Task: estimate the HSE06 result for the (001) surface of Ca3Ga4Si2 (space group C2/m) (16.5 Å film).
Answer: theoretical bandgap 0.00 eV

Q: What does TPSSh give for monoclinic MoZrO5 (space group C2/c)?
A: The theoretical bandgap is 3.10 eV.

Task: estimate the SCAN+rVV10 result for the (110) surface of TiMoSn (space group I4/mmm) (8.9 Å film).
Answer: theoretical bandgap 0.00 eV

Q: What does HSE12s give for the (100) tetragonal Au2GdSi2 surface (space group I4/mmm) (8.5 Å slab)?
A: The theoretical bandgap is 0.00 eV.

Q: What does MS-PBEl give for tetragonal PdTi4 (space group I4/mmm)?
A: The theoretical bandgap is 0.00 eV.

Task: estimate the TM result for hexagonal PtLuP (space group P-6m2).
Answer: theoretical bandgap 0.00 eV

Task: estimate the HSE06 result for the (100) triclinic Bi2HgSn2 surface (space group P-1) (8.8 Å slab).
Answer: theoretical bandgap 0.00 eV

Task: estimate the rVV10 result for a free-standing 2D crystal of monoclinic Sn3VSSe7 (space group Pm) (number of layers: 2).
Answer: theoretical bandgap 0.00 eV

Task: estimate the HSE06 result for rhombohedral GaCu2RhSc4 (space group R-3m).
Answer: theoretical bandgap 0.00 eV

Q: What does PBEsol give for the (110) surface of NiAu4Zn3 (space group P4/mmm) (8.8 Å film)?
A: The theoretical bandgap is 0.00 eV.

Task: estimate the PBEsol result for the (11-20) rhombohedral RhKF6 surface (space group R-3m) (3.8 Å slab).
Answer: theoretical bandgap 0.00 eV

Q: What does HSEsol give for La8Zn (space group I4/mmm)?
A: The theoretical bandgap is 0.00 eV.

Q: What does PBEsol give for the (101) surface of Ta5Mo4Pt (space group P4/mmm) (12.6 Å film)?
A: The theoretical bandgap is 0.00 eV.

Q: What does HSE06 give for hexagonal Nb3Ta4 (space group P6/mmm)?
A: The theoretical bandgap is 0.00 eV.

Task: estimate the r²SCAN result for the (001) orthorhombic AlCo6Fe5 surface (space group Immm) (6.0 Å slab).
Answer: theoretical bandgap 0.00 eV

Q: What does HSE06 give for tetragonal ordered Cd0.2Mg0.8O (space group I-4)?
A: The theoretical bandgap is 4.00 eV.